C (Fd-3m) by r2SCAN+rVV10 → E_form 0.07 eV atom⁻¹ [experimental value: formation enthalpy 1.895 kJ/mol (diamond, 298 K)]
ordered Sr0.5Ca0.5CoN (Pmmm) by r²SCAN → E_form -0.64 eV atom⁻¹
Si2As11 (P2/m) by r2SCAN+rVV10 → E_form -0.03 eV atom⁻¹
AlCo2Ge2 (P4/nmm) by r2SCAN+rVV10 → E_form -0.10 eV atom⁻¹
Sr2Ti2O5 (P4/mmm) by r2SCAN+U → E_form -3.20 eV atom⁻¹
Hf2NiS4 (C2/m) by r²SCAN → E_form -1.46 eV atom⁻¹
IrNaSe2 (P-3m1) by r2SCAN+rVV10 → E_form -0.73 eV atom⁻¹
CdCu2O4 (I4_1/a) by r²SCAN → E_form -0.87 eV atom⁻¹
TlNa2Cl5 (Cmcm) by HSEsol → E_form -1.35 eV atom⁻¹
SiBO2N (Ima2) by r²SCAN → E_form -2.27 eV atom⁻¹
CuZrHf (P4/nmm) by r²SCAN → E_form -0.14 eV atom⁻¹
O1-CoO2 (P-3m1) by r²SCAN → E_form -1.00 eV atom⁻¹